Calculated properties

crystal, symmetry, case, theory, remark, result, experimental value
rhombohedral strontium hexafluoroplumbate(IV), No. 166, -, PBEsol+U, without LO-TO splitting, highest zone-center phonon frequency 525 cm-1, -
cubic Cd₆HfO₈, No. 225, -, r2SCAN, -, birefringence (extraordinary less ordinary index) 0.000, -
tetragonal BeGe₂N₄Zn, No. 82, at 3 GPa, HSE06, -, theoretical band gap 3.92 eV, -
tetragonal AlCu₂W, No. 123, -, PET-OMAD-S (machine-learned potential), doubtful: it relaxed to a cell whose proportions differ from the given one's by over 8%, elastic constant C44 116.7 GPa; Poisson's ratio (Hill average) 0.323; longitudinal speed of sound in a polycrystal 4.865 km/s; transverse speed of sound in a polycrystal 2.486 km/s; elastic Debye temperature 351.3 K, -
hexagonal IrLaSb, No. 194, on the lattice of LaNiSb, WC, -, density of states within about 0.2 eV of the Fermi level 0.961 states/eV per atom, -
Heusler AlCo₂Nb, -, -, WC, -, net magnetic moment 0.50 μB/atom, saturation moment per atom = 0.338 μB (at 4.2 or 5 K)
Cu7Te, Fm-3m, -, r2SCAN, -, formation energy 0.19 eV/atom, -
monoclinic KO₅PZr, No. 15, on the lattice of AgZrPO5, HSE06, -, theoretical band gap 5.69 eV, -
rhombohedral InLu₂N₅Sc₂, No. 160, -, PET-OMat-S (machine-learned potential), -, lowest optical phonon at the zone centre (negative if imaginary) 73.68 cm⁻¹; mean lattice thermal conductivity at 300 K 8.581 W/(m K); lattice thermal conductivity across the c axis at 300 K 10.31 W/(m K); lattice thermal conductivity along the c axis at 300 K 5.124 W/(m K); mean lattice thermal conductivity at 300 K with a single isotope of each element 8.586 W/(m K), -
YFe2SiP, I4mm, -, vdW-DF-cx, -, theoretical band gap 0.00 eV, -
rhombohedral copper aluminium ditelluride, No. 160, +1.5% uniaxial strain along [1-100], r2SCAN, -, lowest optical phonon at the zone centre (negative if imaginary) 42.49 cm⁻¹, -
tetragonal Co₂Ge₂Zr, No. 139, -, r²SCAN+rVV10, -, density of states within about 0.2 eV of the Fermi level 0.517 states/eV per atom, -